| Crystal | Symmetry | Case | Functional | Remark | Result |
|---|---|---|---|---|---|
| Ca<sub>2</sub>Zn<sub>3</sub>Al | P6<sub>3</sub>/mmc | Mg<sub>Zn</sub> center, substituted fraction x = 1/18 | PET-OMat-S (machine-learned potential) | - | substitutional energy 0.34 eV |
| YbB<sub>2</sub> | P6/mmm | neutral V<sub>Yb</sub> center, supercell of 54 atoms | DFT (r2SCAN) | doubtful: the average over energy may be far from the value at the Fermi level itself, and can even change the other way | DOS within ~0.4 eV of E<sub>F</sub> 3.022 states/eV per atom |